DFT results

## cubic InP (F-43m), Ga on In's site at the P core of the 30° Shockley partial, Burgers vector 1/6⟨112⟩, line along ⟨110⟩, glide plane (111), core structure: glide set, with its core atoms paired along the line, one defect per 16.7 Å of line
r2SCAN meta-GGA results
nearest-neighbor distance of Ga at the dislocation core, charge state 0: 2.36 Å
net atomic charge of Ga at the dislocation core from Löwdin population analysis, charge state 0: 0.15 e
distance r from the core center, most stable site, charge state 0: 6.5 Å
excess Voronoi volume of its most stable site in the clean dislocation core, for charge state 0: -2.6 %

## cubic SiC (F-43m), Ga on Si's site at the Si core of the Lomer edge dislocation, Burgers vector 1/2⟨110⟩, line along ⟨110⟩, glide plane (001), core structure: 5/7 ring, one defect per 12.3 Å of line
r2SCAN meta-GGA results
remark: the crystal between the cell's cores is strongly sheared
nearest-neighbor distance of Ga at the dislocation core, charge state -1: 2.03 Å
net atomic charge of Ga at the dislocation core from Löwdin population analysis, charge state -1: 0.50 e
distance r from the core center, most stable site, charge state -1: 1.9 Å
excess Voronoi volume of its most stable site in the clean dislocation core, for charge state -1: 14.5 %